Computed values

Br$_{2}$Fe$_{2}$S (Pnma, No. 62) by r2SCAN+rVV10 => volume 20.7 Å3/atom
CrO$_{7}$V$_{3}$ (P$\bar{1}$, No. 2) by r2SCAN+U => E$_{form}$ -2.46 eV per atom